Relaxed structures from a DFT study of interstitial H in amorphous In-W-Zn oxide (In:W:Zn = 3:1:2)

They can include metastable forms and reference structures, such as a clean host or a free molecule. Learned potentials proposed many of the starting structures, and made any amorphous part.

A periodic cell (HIn30O95W10Zn20, charge +1), relaxed in r2SCAN:
156
Lattice="12.8307 0 0 0 12.8307 0 0 0 12.8307" pbc="T T T"
O 12.455 5.206 0.009
O 12.253 0.266 0.145
O 2.277 5.196 0.137
In 10.82 11.243 0.211
O 0.868 2.764 0.305
O 7.057 11.128 0.332
O 4.491 2.747 0.398
In 8.969 3.299 0.402
O 9.272 9.488 0.533
In 7.042 6.361 0.603
O 3.426 8.686 0.695
O 11.577 8.427 0.927
In 4.138 4.791 1.008
W 12.202 1.786 1.13
O 1.072 10.854 1.172
W 0.79 4.724 1.262
O 6.711 8.527 1.347
In 2.68 1.749 1.38
O 7.753 1.836 1.447
O 8.949 6.9 1.511
In 0.843 8.769 1.524
Zn 5.816 1.892 1.645
In 8.669 12.725 1.871
O 6.223 4.777 1.987
W 10.233 7.926 2.113
O 10.455 11.608 2.149
O 2.489 3.748 2.195
O 0.874 1.018 2.281
O 12.491 3.652 2.311
O 9.467 3.9 2.397
O 0.883 6.125 2.368
Zn 4.109 8.143 2.406
O 11.069 1.484 2.456
O 4.214 1.199 2.682
O 4.076 6.199 2.68
Zn 6.781 9.76 2.987
O 7.343 11.566 2.96
In 0.58 11.854 2.975
O 11.082 6.75 3.189
O 2.154 8.456 3.156
Zn 10.984 4.587 3.321
O 9.531 9.05 3.274
O 12.472 9.751 3.256
O 4.9 9.422 3.541
In 8.302 2.689 3.626
O 6.252 2.067 3.728
W 5.955 5.247 3.756
O 8.977 0.667 3.916
H 0.376 2.069 3.948
Zn 10.742 10.685 3.88
Zn 2.823 3.481 4.048
In 2.328 6.587 4.043
O 6.35 6.946 4.044
Zn 3.901 10.886 4.268
O 2.066 11.202 4.309
O 7.387 4.495 4.439
O 12.039 12.241 4.541
W 4.826 1.268 4.62
In 10.928 1.22 4.693
O 4.632 4.404 4.674
O 0.027 2.215 4.844
In 1.022 9.411 4.785
O 5.103 12.357 4.773
In 7.918 11.832 4.929
O 3.026 1.782 4.962
O 7.146 9.678 4.99
O 2.024 4.834 5.09
Zn 11.523 7.061 5.131
O 11.466 5.05 5.181
O 9.557 2.817 5.371
In 5.495 8.388 5.4
O 0.684 7.366 5.508
O 3.78 7.168 5.624
O 9.722 10.824 5.566
Zn 1.444 1.818 6.194
O 5.43 1.81 6.211
In 8.702 8.985 6.166
O 4.349 10.03 6.254
In 0.369 4.95 6.364
O 10.502 8.053 6.35
Zn 10.171 4.381 6.525
O 0.255 10.031 6.582
In 12.243 11.929 6.648
In 3.666 5.37 6.653
O 10.834 0.712 6.844
O 6.961 7.574 6.813
O 7.92 12.761 6.762
O 8.546 5.279 7.045
In 8.837 1.747 7.092
O 0.643 3.192 7.439
O 0.753 0.515 7.491
O 3.502 3.509 7.539
O 5.751 5.138 7.501
Zn 1.357 7.698 7.453
Zn 11.535 9.209 7.492
O 1.815 5.818 7.699
O 11.544 5.57 7.838
In 5.464 3.028 7.96
W 7.309 6.144 7.971
O 8.134 9.893 7.966
W 3.842 10.198 7.969
O 10.197 3.079 8.101
In 9.15 11.658 8.089
O 2.534 9.03 8.217
O 3.346 11.871 8.213
O 11.155 10.963 8.329
In 11.993 1.963 8.41
O 7.41 2.504 8.396
O 12.532 7.943 8.665
Zn 2.065 0.259 8.908
O 8.558 7.289 8.95
O 5.215 9.863 9.036
In 2.016 3.827 9.053
O 5.969 7.043 9.304
W 11.778 6.427 9.405
In 7.1 8.852 9.448
Zn 9.057 3.71 9.518
O 7.575 5.04 9.629
O 8.559 0.006 9.691
O 2.727 1.879 9.83
O 11.341 0.715 9.912
Zn 11.99 11.733 9.947
O 5.362 3.264 10.148
O 0.213 3.02 10.169
O 0.398 5.769 10.17
Zn 7.055 2.142 10.321
O 10.556 5.034 10.264
O 3.157 5.102 10.274
In 5.25 5.411 10.41
O 0.941 12.489 10.377
O 10.842 7.513 10.659
O 3.481 7.841 10.715
Zn 9.833 0.993 10.944
In 8.927 6.328 10.864
O 7.877 10.108 10.938
Zn 1.123 1.603 11.139
O 6.011 0.751 11.232
O 8.757 2.591 11.18
In 4.225 1.797 11.302
In 7.475 12.165 11.311
Zn 11.85 3.942 11.372
In 2.013 6.475 11.355
O 3.044 10.649 11.39
O 12.022 10.54 11.561
Zn 12.062 8.581 11.736
O 7.675 7.733 11.816
O 5.599 9.367 11.83
W 3.861 9.142 11.864
In 1.382 11.713 12.201
O 1.026 8.084 12.305
O 2.589 0.712 12.396
O 8.323 5.082 12.447
O 5.242 5.923 12.456
O 9.274 12.636 12.535
O 11.047 2.751 12.816
W 7.574 9.438 12.77

A periodic cell (HIn30O95W10Zn20, charge +1), relaxed in HSE06:
156
Lattice="12.8307 0 0 0 12.8307 0 0 0 12.8307" pbc="T T T"
O 11.055 2.761 0
O 12.496 5.206 0.031
O 12.244 0.286 0.146
O 2.289 5.227 0.175
In 10.786 11.267 0.197
O 0.874 2.762 0.302
O 7.036 11.102 0.326
O 4.493 2.764 0.394
In 8.976 3.303 0.399
O 9.259 9.488 0.481
In 7.051 6.348 0.576
O 3.417 8.699 0.709
O 11.569 8.414 0.943
In 4.143 4.801 1.016
W 12.206 1.792 1.129
O 1.095 10.891 1.166
W 0.81 4.707 1.287
O 6.73 8.523 1.338
In 2.691 1.753 1.377
O 7.752 1.842 1.44
O 8.95 6.888 1.49
In 0.833 8.823 1.516
Zn 5.815 1.905 1.654
In 8.64 12.728 1.873
O 6.212 4.812 1.984
W 10.228 7.899 2.103
O 10.411 11.614 2.122
O 2.488 3.74 2.186
O 0.889 1.018 2.261
O 12.498 3.632 2.308
O 9.472 3.875 2.395
O 0.881 6.066 2.416
Zn 4.085 8.142 2.425
O 11.098 1.475 2.453
O 4.214 1.241 2.691
O 4.076 6.193 2.704
Zn 6.773 9.761 3
O 7.339 11.572 2.979
In 0.61 11.876 2.981
O 2.119 8.439 3.143
O 11.06 6.743 3.197
O 9.534 9.04 3.226
O 12.492 9.79 3.227
Zn 10.99 4.585 3.314
In 8.301 2.682 3.621
O 4.901 9.399 3.567
O 6.266 2.035 3.749
W 5.942 5.258 3.752
Zn 10.754 10.696 3.841
O 8.989 0.671 3.903
H 0.364 2.096 3.937
Zn 2.826 3.495 4.045
In 2.319 6.601 4.067
O 6.351 6.933 4.081
Zn 3.909 10.87 4.284
O 2.071 11.179 4.296
O 7.365 4.484 4.4
O 12.052 12.256 4.526
W 4.822 1.277 4.628
In 10.929 1.221 4.679
O 4.636 4.396 4.663
O 0.021 2.214 4.834
In 0.998 9.422 4.772
O 5.061 12.376 4.776
In 7.969 11.819 4.925
O 3.026 1.792 4.957
O 7.157 9.664 5.001
O 2.026 4.844 5.096
O 11.487 5.043 5.191
Zn 11.522 7.049 5.151
O 9.544 2.808 5.362
In 5.514 8.378 5.426
O 0.689 7.398 5.502
O 9.738 10.797 5.524
O 3.793 7.158 5.629
Zn 1.428 1.782 6.177
O 5.4 1.808 6.218
In 8.701 8.985 6.182
O 10.494 8.062 6.349
O 4.363 10.021 6.279
In 0.375 4.915 6.371
Zn 10.16 4.38 6.506
In 3.663 5.369 6.645
O 0.227 10.057 6.553
In 12.222 11.94 6.636
O 10.862 0.741 6.814
O 7.984 12.747 6.753
O 6.951 7.595 6.875
O 8.549 5.333 6.982
In 8.853 1.745 7.081
O 0.661 3.17 7.44
O 0.756 0.494 7.495
O 5.778 5.139 7.459
Zn 1.351 7.682 7.453
Zn 11.532 9.227 7.484
O 3.533 3.547 7.577
O 1.808 5.804 7.685
O 11.553 5.571 7.854
In 5.486 3.045 7.952
W 7.321 6.111 7.973
O 8.136 9.898 7.968
W 3.845 10.182 7.98
O 10.212 3.074 8.077
In 9.129 11.65 8.138
O 2.53 9.033 8.204
O 3.364 11.847 8.249
O 11.137 10.987 8.319
In 12.002 1.958 8.403
O 7.403 2.467 8.368
O 12.523 7.946 8.658
Zn 2.069 0.248 8.92
O 8.549 7.299 8.962
O 5.202 9.811 9.039
In 2.022 3.816 9.053
O 5.981 6.981 9.335
W 11.78 6.439 9.402
In 7.097 8.824 9.416
Zn 9.144 3.7 9.54
O 7.666 5.016 9.551
O 8.531 12.812 9.721
O 2.742 1.88 9.842
O 11.316 0.719 9.883
Zn 11.988 11.745 9.955
O 5.375 3.305 10.141
O 0.222 3.026 10.158
O 0.39 5.805 10.176
Zn 7.072 2.151 10.299
O 10.579 5.047 10.279
O 3.1 5.098 10.306
In 5.163 5.427 10.424
O 0.939 12.504 10.405
O 10.843 7.514 10.642
In 8.927 6.33 10.846
O 3.454 7.822 10.754
Zn 9.817 0.97 10.946
O 7.804 10.097 10.924
Zn 1.141 1.623 11.145
O 6.011 0.768 11.211
O 8.771 2.591 11.177
In 4.246 1.826 11.298
In 7.437 12.152 11.324
Zn 11.882 3.955 11.386
In 1.972 6.478 11.397
O 3.047 10.638 11.405
O 11.968 10.549 11.562
Zn 12.041 8.601 11.743
O 7.677 7.723 11.814
W 3.844 9.13 11.882
O 5.571 9.334 11.86
In 1.429 11.75 12.214
O 1.008 8.103 12.325
O 2.624 0.725 12.403
O 8.333 5.078 12.427
O 5.246 5.907 12.46
O 9.234 12.633 12.537
W 7.564 9.424 12.756

A periodic cell (HIn30O95W10Zn20, charge -1), relaxed in r2SCAN:
156
Lattice="12.8307 0 0 0 12.8307 0 0 0 12.8307" pbc="T T T"
O 10.938 2.726 0.009
O 2.239 5.163 0.124
O 0.809 2.792 0.235
In 10.932 11.09 0.269
O 4.407 2.819 0.39
In 8.802 3.227 0.358
In 6.994 6.396 0.546
O 6.876 11.001 0.458
O 3.649 8.737 0.591
O 9.338 9.551 0.602
O 11.589 8.331 0.944
O 7.615 1.438 1.028
W 12.191 1.764 1.022
In 4.107 4.838 1.028
O 0.941 10.784 1.085
W 0.731 4.741 1.241
In 2.663 1.755 1.344
O 6.767 8.501 1.257
O 9.002 6.826 1.425
Zn 5.793 1.891 1.562
In 0.852 8.688 1.555
O 6.187 4.852 1.908
In 9.14 0.062 2.148
W 10.268 7.784 2.131
O 0.836 0.995 2.166
O 2.348 3.726 2.189
O 10.899 11.555 2.236
O 11.02 1.355 2.321
O 9.282 3.708 2.329
O 12.425 3.651 2.265
O 0.856 6.183 2.302
Zn 4.217 8.245 2.383
O 4.216 1.149 2.591
O 4.084 6.279 2.626
Zn 6.944 9.835 2.948
In 0.439 11.82 2.88
O 7.853 11.506 3.019
O 2.265 8.48 3.102
O 11.051 6.572 3.207
Zn 10.876 4.449 3.328
O 9.543 8.916 3.282
O 12.525 9.609 3.291
O 6.228 2.273 3.514
O 5.028 9.598 3.455
W 6.034 5.471 3.665
Zn 10.793 10.441 3.848
In 8.246 2.844 3.916
O 6.306 7.218 3.878
Zn 1.919 3.13 3.966
In 2.366 6.6 4.001
O 9.056 0.85 4.138
Zn 3.929 11.032 4.115
O 2.078 11.219 4.12
O 7.611 4.943 4.198
H 10.598 3.07 4.339
W 4.846 1.369 4.509
O 12.214 12.447 4.548
In 11.357 1.496 4.578
O 4.905 4.603 4.734
O 5.176 12.46 4.658
In 1.122 9.464 4.805
O 3.092 1.752 4.946
O 0.388 2.584 5.004
O 2.12 4.81 4.973
O 7.248 9.805 5.088
In 8.149 11.86 5.057
Zn 11.579 6.993 5.224
O 11.448 5.038 5.282
O 0.744 7.427 5.438
In 5.516 8.541 5.358
O 9.978 10.811 5.544
O 3.814 7.239 5.6
O 8.707 3.184 5.845
O 5.611 1.905 6.038
O 4.24 10.145 6.126
In 0.418 4.56 6.237
Zn 1.411 1.598 6.311
O 10.508 8.035 6.389
In 8.755 9.087 6.36
In 3.754 5.315 6.468
O 0.172 10.106 6.511
O 10.937 0.954 6.639
Zn 10.084 4.383 6.611
In 11.861 11.856 6.561
O 6.912 7.679 6.796
O 8.161 12.573 7.013
In 8.915 1.638 7.105
O 8.65 5.55 7.169
O 3.646 3.474 7.445
Zn 1.41 7.512 7.351
O 0.594 0.36 7.535
O 5.831 5.162 7.467
Zn 11.652 9.111 7.526
O 1.864 5.656 7.558
O 0.717 3.068 7.67
In 5.624 3.06 7.853
O 11.61 5.456 7.869
W 3.733 10.213 7.852
W 7.279 6.289 7.975
O 2.453 9.007 8.053
O 8.058 9.955 8.13
O 10.17 3.048 8.186
O 3.244 11.869 8.233
O 11.025 10.793 8.345
In 11.907 1.85 8.462
O 7.441 2.337 8.458
O 12.643 7.807 8.655
In 9.031 11.653 8.746
Zn 1.942 0.255 8.919
In 2.2 3.881 8.93
O 5.119 9.813 8.86
O 8.472 7.404 9.04
O 5.92 7.054 9.321
W 11.867 6.293 9.409
O 10.763 0.307 9.535
Zn 8.876 3.608 9.516
O 7.536 5.053 9.624
In 6.984 8.899 9.591
O 2.578 1.934 9.836
Zn 11.958 11.589 9.876
O 5.35 3.19 10.047
Zn 6.989 1.701 10.205
O 10.527 5.029 10.242
O 0.48 5.568 10.171
O 12.567 2.646 10.31
O 3.237 5.098 10.259
O 8.127 12.76 10.263
In 5.37 5.308 10.397
O 0.796 12.468 10.355
O 10.924 7.45 10.62
O 3.389 7.936 10.634
In 8.937 6.314 10.843
Zn 9.801 0.899 11.048
O 8.137 10.062 11.014
Zn 1.058 1.626 11.183
O 8.681 2.482 11.184
In 4.123 1.933 11.27
In 2.07 6.445 11.334
O 5.762 0.749 11.415
Zn 11.678 3.909 11.396
O 3.092 10.705 11.384
O 5.712 9.367 11.508
O 12.031 10.44 11.523
Zn 12.116 8.486 11.721
W 3.958 9.19 11.745
O 7.706 7.699 11.833
In 1.367 11.698 12.157
O 1.062 8.007 12.34
In 7.396 12.699 12.253
O 2.515 0.724 12.356
O 8.239 5.044 12.397
O 5.175 5.934 12.393
W 7.697 9.48 12.69
O 12.267 0.29 12.817
O 12.39 5.194 12.811
O 9.489 12.611 12.794

A periodic cell (HIn30O95W10Zn20, charge -1), relaxed in HSE06:
156
Lattice="12.8307 0 0 0 12.8307 0 0 0 12.8307" pbc="T T T"
O 10.94 2.725 0.022
O 2.249 5.176 0.135
O 0.813 2.785 0.233
In 10.903 11.115 0.262
O 4.407 2.822 0.387
In 8.802 3.215 0.353
O 6.888 10.991 0.428
In 7.005 6.38 0.534
O 3.661 8.746 0.593
O 9.332 9.553 0.573
O 7.605 1.432 1.015
W 12.19 1.771 1.025
In 4.114 4.841 1.017
O 11.585 8.308 0.969
O 0.969 10.814 1.084
W 0.748 4.715 1.244
O 6.784 8.495 1.243
In 2.673 1.752 1.346
O 9.002 6.819 1.432
In 0.844 8.734 1.539
Zn 5.791 1.889 1.572
O 6.174 4.871 1.906
In 9.121 0.061 2.145
W 10.27 7.756 2.137
O 0.849 0.988 2.151
O 2.349 3.707 2.179
O 10.864 11.566 2.219
O 11.043 1.347 2.32
O 12.431 3.624 2.251
O 9.273 3.675 2.326
O 0.856 6.115 2.332
Zn 4.19 8.24 2.395
O 4.215 1.159 2.598
O 4.081 6.266 2.632
Zn 6.934 9.84 2.948
In 0.467 11.836 2.888
O 7.837 11.517 3.027
O 2.231 8.454 3.079
O 11.039 6.553 3.216
Zn 10.882 4.428 3.311
O 9.565 8.902 3.266
O 12.54 9.655 3.268
O 6.228 2.261 3.527
O 5.023 9.58 3.47
W 6.017 5.473 3.66
Zn 10.794 10.452 3.826
In 8.242 2.835 3.913
O 6.306 7.206 3.889
Zn 1.923 3.136 3.971
In 2.357 6.6 4.003
O 9.053 0.848 4.118
Zn 3.939 11.026 4.132
O 2.084 11.191 4.116
O 7.58 4.925 4.181
H 10.601 3.065 4.355
W 4.843 1.376 4.515
O 12.229 12.463 4.543
In 11.363 1.498 4.577
O 4.899 4.609 4.729
O 5.156 12.478 4.667
In 1.1 9.467 4.795
O 3.098 1.757 4.939
O 0.39 2.584 5.011
O 2.113 4.819 4.974
O 7.258 9.797 5.093
In 8.171 11.858 5.05
Zn 11.575 6.981 5.247
O 11.466 5.032 5.306
O 0.747 7.45 5.435
In 5.527 8.53 5.359
O 9.981 10.815 5.527
O 3.822 7.23 5.585
O 8.718 3.172 5.83
O 5.588 1.911 6.04
In 0.427 4.544 6.241
O 4.28 10.139 6.152
Zn 1.396 1.596 6.317
O 10.5 8.055 6.382
In 8.758 9.097 6.356
In 3.748 5.319 6.456
O 0.159 10.123 6.49
O 10.947 0.961 6.631
Zn 10.075 4.387 6.612
In 11.865 11.87 6.555
O 6.9 7.678 6.814
O 8.191 12.58 6.998
In 8.922 1.645 7.099
O 8.62 5.55 7.159
O 3.658 3.496 7.447
Zn 1.408 7.511 7.355
O 5.824 5.171 7.481
O 1.862 5.652 7.545
Zn 11.65 9.13 7.52
O 0.593 0.366 7.553
O 0.721 3.076 7.683
In 5.626 3.075 7.852
O 11.584 5.473 7.894
W 3.75 10.215 7.86
W 7.272 6.29 7.981
O 2.476 9.015 8.04
O 8.076 9.954 8.127
O 10.165 3.04 8.184
O 3.252 11.861 8.23
O 11.027 10.818 8.335
O 7.43 2.33 8.44
In 11.904 1.855 8.468
O 12.634 7.811 8.65
In 9.038 11.656 8.729
Zn 1.946 0.247 8.936
In 2.219 3.882 8.922
O 5.119 9.822 8.879
O 8.46 7.393 9.04
O 5.922 7.054 9.329
W 11.857 6.312 9.415
O 10.767 0.313 9.533
Zn 8.872 3.605 9.518
O 7.534 5.056 9.618
In 6.989 8.898 9.57
O 2.585 1.944 9.85
Zn 11.957 11.596 9.892
O 5.334 3.209 10.034
Zn 7.002 1.678 10.182
O 0.465 5.604 10.178
O 12.557 2.639 10.309
O 10.529 5.043 10.257
O 3.214 5.118 10.255
O 8.133 12.734 10.259
In 5.345 5.317 10.385
O 0.812 12.455 10.38
O 10.918 7.458 10.607
O 3.364 7.945 10.667
In 8.927 6.301 10.838
Zn 9.795 0.893 11.043
O 8.119 10.025 11.002
Zn 1.06 1.636 11.184
O 8.676 2.474 11.181
In 4.14 1.943 11.268
In 2.049 6.449 11.35
O 5.768 0.751 11.391
Zn 11.683 3.91 11.398
O 3.118 10.71 11.413
O 5.71 9.338 11.517
O 11.984 10.443 11.536
Zn 12.095 8.499 11.733
O 7.724 7.68 11.845
W 3.965 9.191 11.756
In 1.413 11.731 12.176
In 7.386 12.695 12.242
O 2.541 0.736 12.363
O 8.26 5.034 12.405
O 5.196 5.907 12.385
O 1.041 8.005 12.358
W 7.698 9.464 12.68
O 12.268 0.312 12.819
O 12.416 5.182 12.826
O 9.47 12.624 12.796

A periodic cell (In30O95W10Zn20), relaxed in r2SCAN:
155
Lattice="12.8307 0 0 0 12.8307 0 0 0 12.8307" pbc="T T T"
O 12.238 0.314 0.099
O 10.925 2.737 0.057
O 2.24 5.171 0.121
O 0.765 2.804 0.27
In 10.94 11.105 0.274
O 4.411 2.833 0.389
In 8.829 3.249 0.383
O 6.89 11.043 0.426
In 7.016 6.414 0.568
O 3.644 8.756 0.591
O 9.319 9.568 0.593
O 11.588 8.441 0.918
O 7.647 1.49 1.043
In 4.112 4.848 1.032
W 12.177 1.8 1.11
O 0.962 10.831 1.114
W 0.726 4.777 1.237
In 2.652 1.791 1.335
O 6.761 8.521 1.252
O 8.999 6.89 1.452
In 0.854 8.726 1.55
Zn 5.799 1.916 1.557
O 6.248 4.835 1.958
In 9.08 0.018 2.118
W 10.249 7.909 2.105
O 0.847 1.056 2.238
O 2.314 3.747 2.19
O 10.844 11.602 2.23
O 12.413 3.727 2.311
O 0.847 6.233 2.274
O 9.344 3.77 2.404
Zn 4.201 8.232 2.372
O 11.027 1.481 2.468
O 4.197 1.192 2.596
O 4.098 6.272 2.62
In 0.471 11.862 2.92
Zn 6.938 9.81 2.952
O 7.748 11.528 3.025
O 2.26 8.478 3.101
O 11.069 6.718 3.184
Zn 10.856 4.609 3.312
O 9.52 9.023 3.266
O 12.52 9.658 3.291
O 6.218 2.251 3.5
O 5.026 9.544 3.478
W 6.028 5.365 3.722
In 8.23 2.783 3.853
Zn 1.728 3.112 3.923
O 6.36 7.093 3.949
Zn 10.821 10.539 3.888
In 2.361 6.579 3.981
O 9.024 0.801 4.101
Zn 3.935 10.983 4.155
O 2.085 11.227 4.158
W 4.76 1.394 4.498
O 7.495 4.703 4.45
O 12.135 12.418 4.551
In 11.193 1.485 4.675
O 4.765 4.559 4.678
O 5.076 12.496 4.701
In 1.126 9.458 4.794
O 3.001 1.774 4.938
O 2.039 4.785 4.944
O 0.199 2.573 4.997
O 7.231 9.77 5.084
In 8.107 11.828 5.062
O 11.447 5.075 5.173
Zn 11.603 7.058 5.16
O 9.637 2.954 5.413
O 0.75 7.423 5.425
In 5.518 8.483 5.359
O 3.801 7.207 5.585
O 9.939 10.803 5.573
O 5.584 1.986 5.984
O 4.261 10.108 6.139
In 0.376 4.601 6.232
Zn 1.37 1.636 6.283
In 8.758 9.065 6.339
O 10.503 8 6.387
In 3.692 5.294 6.459
O 0.184 10.064 6.522
Zn 10.19 4.464 6.637
In 11.935 11.84 6.591
O 10.933 0.868 6.726
O 6.957 7.626 6.779
In 8.965 1.715 7.037
O 8.135 12.666 6.968
O 8.545 5.322 7.128
Zn 1.404 7.535 7.342
O 3.584 3.46 7.44
O 0.626 0.372 7.532
O 5.765 5.172 7.487
Zn 11.617 9.11 7.522
O 0.684 3.084 7.638
O 1.831 5.666 7.555
In 5.556 3.056 7.841
O 11.607 5.47 7.828
W 3.752 10.197 7.865
W 7.276 6.234 7.965
O 2.474 8.99 8.073
O 8.082 9.965 8.106
O 10.173 3.063 8.168
O 3.254 11.851 8.241
O 7.455 2.423 8.327
O 11.037 10.802 8.353
In 11.918 1.846 8.479
O 12.627 7.811 8.644
In 9.044 11.698 8.673
Zn 1.963 0.252 8.925
In 2.152 3.884 8.938
O 5.141 9.802 8.873
O 8.51 7.343 8.972
O 5.951 7.051 9.309
W 11.857 6.304 9.396
Zn 8.902 3.635 9.514
O 10.791 0.324 9.56
In 7.023 8.888 9.559
O 7.531 5.051 9.654
O 2.576 1.944 9.839
Zn 11.96 11.597 9.89
O 5.369 3.188 10.017
Zn 7.019 1.75 10.125
O 10.526 5.028 10.219
O 0.471 5.59 10.155
O 8.13 12.808 10.19
O 12.594 2.693 10.306
O 3.229 5.089 10.261
In 5.361 5.317 10.392
O 0.793 12.506 10.373
O 10.935 7.449 10.62
O 3.42 7.92 10.647
In 8.939 6.317 10.846
Zn 9.802 0.926 11.039
O 8.13 10.067 10.993
Zn 1.05 1.635 11.192
O 8.685 2.508 11.174
In 4.13 1.949 11.259
In 2.067 6.456 11.329
O 5.79 0.796 11.374
Zn 11.667 3.908 11.415
O 3.085 10.707 11.369
O 5.715 9.376 11.524
O 12.061 10.469 11.536
Zn 12.125 8.509 11.713
W 3.961 9.2 11.745
O 7.709 7.704 11.82
In 1.373 11.705 12.161
In 7.404 12.723 12.185
O 1.066 8.022 12.334
O 2.507 0.751 12.363
O 8.295 5.07 12.444
O 5.216 5.905 12.409
W 7.676 9.502 12.672
O 12.382 5.203 12.799
O 9.474 12.619 12.767

A periodic cell (HIn30O95W10Zn20, charge +1), relaxed in r2SCAN:
156
Lattice="12.8307 0 0 0 12.8307 0 0 0 12.8307" pbc="T T T"
W 7.573 9.404 0.003
O 12.186 0.294 0.118
O 10.953 2.734 0.092
O 2.278 5.188 0.152
O 0.783 2.797 0.275
O 4.351 2.875 0.343
In 10.856 11.13 0.276
In 8.924 3.343 0.443
In 7.049 6.343 0.59
O 9.259 9.554 0.639
O 6.8 10.956 0.571
O 3.505 8.677 0.657
O 11.594 8.492 0.957
W 12.22 1.794 1.126
In 4.14 4.837 1.076
O 0.995 10.816 1.103
Zn 5.864 1.652 1.177
W 0.772 4.777 1.274
O 6.698 8.417 1.339
In 2.734 1.755 1.387
O 7.833 1.83 1.514
O 9.028 6.873 1.453
In 0.908 8.719 1.544
O 6.26 4.845 2
In 9.069 0.092 2.1
W 10.263 7.901 2.119
O 0.885 1.014 2.204
O 2.345 3.736 2.204
O 10.867 11.655 2.249
O 0.89 6.263 2.283
O 4.412 1.113 2.435
O 12.482 3.732 2.351
O 9.466 3.97 2.412
Zn 4.239 8.217 2.396
O 11.075 1.522 2.504
O 4.109 6.277 2.67
In 0.418 11.833 2.875
O 7.858 11.517 3.028
Zn 6.9 9.905 3.078
O 11.129 6.774 3.216
O 2.258 8.549 3.164
O 9.493 8.991 3.285
O 12.528 9.759 3.341
Zn 10.95 4.678 3.352
O 5.026 9.537 3.521
In 8.288 2.785 3.646
O 6.242 2.233 3.766
W 6.07 5.363 3.778
Zn 10.727 10.469 3.819
Zn 1.845 3.135 3.988
In 2.377 6.633 4.015
O 6.388 7.089 4.042
O 9.095 0.822 4.125
Zn 3.921 10.988 4.178
O 2.08 11.358 4.259
O 7.544 4.67 4.441
W 4.845 1.278 4.452
O 5.265 12.38 4.545
O 2.977 1.577 4.627
In 11.204 1.606 4.71
O 12.473 12.689 4.664
O 4.821 4.574 4.762
In 1.138 9.52 4.841
O 2.098 4.822 4.963
O 0.284 2.594 5.084
O 7.257 9.816 5.146
In 8.114 11.893 5.054
O 11.509 5.117 5.207
Zn 11.642 7.098 5.222
O 9.646 3.021 5.353
In 5.529 8.503 5.415
Zn 1.287 0.774 5.48
O 0.778 7.476 5.464
O 9.997 10.885 5.538
O 3.802 7.246 5.646
O 5.28 1.71 6.147
In 0.43 4.552 6.212
O 4.301 10.149 6.201
O 10.531 8.069 6.418
In 8.778 9.114 6.407
In 3.725 5.325 6.49
Zn 10.185 4.516 6.609
O 0.19 10.136 6.557
In 11.825 11.833 6.561
O 10.87 0.873 6.759
O 6.962 7.667 6.831
O 8.103 12.734 6.935
In 8.894 1.81 6.951
O 8.565 5.379 7.174
O 0.679 0.51 7.378
H 0.955 2.313 7.376
Zn 1.452 7.521 7.365
O 3.583 3.501 7.47
O 5.786 5.157 7.549
O 1.822 5.633 7.574
Zn 11.681 9.123 7.584
In 5.531 2.984 7.829
O 0.597 3.124 7.808
O 11.636 5.472 7.838
W 3.774 10.213 7.925
W 7.261 6.26 7.999
O 10.157 3.095 8.13
O 2.506 8.989 8.088
O 8.109 10.019 8.173
O 7.46 2.508 8.303
O 11.015 10.821 8.347
O 3.231 11.85 8.304
In 11.765 1.783 8.544
In 9.019 11.812 8.625
O 12.672 7.796 8.682
Zn 1.905 0.297 8.847
In 2.239 3.93 8.996
O 8.51 7.38 9.015
O 5.155 9.843 8.964
O 5.962 7.069 9.349
W 11.907 6.27 9.409
Zn 8.935 3.686 9.493
O 10.638 0.26 9.629
In 7.036 8.916 9.618
O 7.536 5.07 9.7
O 2.57 1.962 9.862
Zn 11.92 11.583 9.9
O 7.923 0.131 10.039
O 5.407 3.054 10.06
O 10.565 5.024 10.222
O 0.521 5.512 10.156
Zn 7.069 1.947 10.271
O 3.31 5.102 10.308
O 0.759 12.505 10.324
O 12.452 2.554 10.368
In 5.419 5.292 10.429
O 10.974 7.433 10.628
O 3.372 7.915 10.651
In 8.99 6.355 10.841
Zn 9.718 0.954 11.135
O 7.885 10.231 11.104
Zn 1.052 1.641 11.197
O 8.729 2.595 11.207
In 4.138 1.868 11.31
In 2.065 6.436 11.358
O 3.065 10.697 11.424
Zn 11.689 3.904 11.452
O 12.005 10.487 11.559
Zn 12.12 8.529 11.727
O 5.624 9.286 11.683
O 7.743 7.762 11.819
W 3.867 9.153 11.817
In 7.293 12.242 11.836
O 5.917 0.939 12.035
In 1.333 11.72 12.143
O 1.055 8.028 12.326
O 2.503 0.735 12.365
O 8.354 5.11 12.419
O 5.261 5.892 12.435
O 9.294 12.577 12.736
O 12.426 5.188 12.823
